Calculated properties

When In5SnAsP2Te in P1 is calculated with HSE06 hybrid DFT (remark: doubtful: it includes the strain energy of another functional's geometry), the formation energy per atom is -0.26 eV atom⁻¹.